{"formula": "corundum (Al₂O₃)", "case": "Ca_Al-Hᵢ complex, charge +1, spin 1/2, about C1 symmetry, nucleus: O with 4 Al at 1.86 to 1.99 Å, 2.58 Å from the atom with the most spin", "xc": "HSE06", "principal component of A(¹⁷O) with the smallest absolute value [MHz]": 1.14, "¹⁷O HFC principal value Aii (second largest in magnitude) [MHz]": 1.17, "¹⁷O A-tensor eigenvalue of largest magnitude [MHz]": -14.1, "core contribution to the ¹⁷O Fermi contact term [MHz]": 4.00}
{"formula": "monoclinic ZrO₂", "sg": "No. 14", "case": "Al_Zr-N_O complex, charge -1, spin 1/2, on the O site with 3 Zr at a mean 2.09 Å, about C1 symmetry, nucleus: O with 4 Zr at 2.13 to 2.31 Å, 3.07 Å from the atom with the most spin", "xc": "HSE06", "remark": "this charge is never the stable one", "principal component of A(¹⁷O) with the smallest absolute value [MHz]": -2.54, "¹⁷O HFC principal value Aii (second largest in magnitude) [MHz]": -2.58, "¹⁷O A-tensor eigenvalue of largest magnitude [MHz]": -8.38, "core contribution to the ¹⁷O Fermi contact term [MHz]": 1.34}
{"formula": "o-HfO₂", "sg": "No. 29", "case": "La_Hf-Si_Hf complex, charge 0, spin 1/2, about C1 symmetry, nucleus: O with 1 Si at 1.70 Å, 1 Hf at 2.23 Å and 1 La at 2.59 Å, 2.09 Å from the atom with the most spin", "xc": "HSE06", "remark": "a lower, rearranged state exists; the electron may be partly the host's own", "principal component of A(¹⁷O) with the smallest absolute value [MHz]": -32.1, "¹⁷O HFC principal value Aii (second largest in magnitude) [MHz]": -32.3, "¹⁷O A-tensor eigenvalue of largest magnitude [MHz]": -185, "core contribution to the ¹⁷O Fermi contact term [MHz]": 42.9}
{"formula": "B4 ZnO", "case": "Ag_Zn-Li_Zn complex, charge -1, spin 1/2, about Cs symmetry, nucleus: O with 2 Zn at 1.92 Å, 1 Ag at 2.02 Å and 1 Li at 2.09 Å, 2.02 Å from the atom with the most spin", "xc": "HSE06", "principal component of A(¹⁷O) with the smallest absolute value [MHz]": 15.3, "¹⁷O HFC principal value Aii (second largest in magnitude) [MHz]": 15.8, "¹⁷O A-tensor eigenvalue of largest magnitude [MHz]": -112, "core contribution to the ¹⁷O Fermi contact term [MHz]": 36.4}
{"formula": "β-Ga2O3", "sg": "C2/m", "case": "Re on Ga's site, charge +1, spin 3/2, on the Ga site with 6 O at a mean 2.00 Å, about Cs symmetry, nucleus: O with 2 Ga at 1.85 Å and 1 Re at 2.00 Å, 2.0 Å from the atom with the most spin", "xc": "HSE06", "principal component of A(¹⁷O) with the smallest absolute value [MHz]": 0.55, "¹⁷O HFC principal value Aii (second largest in magnitude) [MHz]": 4.88, "¹⁷O A-tensor eigenvalue of largest magnitude [MHz]": -6.44, "core contribution to the ¹⁷O Fermi contact term [MHz]": 3.25}
{"formula": "HfSiO4", "sg": "I41/amd", "case": "Ti on Hf's site next to a vacancy of Si, charge -3, spin 1/2, about Cs symmetry, nucleus: O with 2 Hf at 1.92 to 1.97 Å, 2.6 Å from the atom with the most spin", "xc": "HSE06", "principal component of A(¹⁷O) with the smallest absolute value [MHz]": -4.76, "¹⁷O HFC principal value Aii (second largest in magnitude) [MHz]": -5.10, "¹⁷O A-tensor eigenvalue of largest magnitude [MHz]": -14.9, "core contribution to the ¹⁷O Fermi contact term [MHz]": 2.33}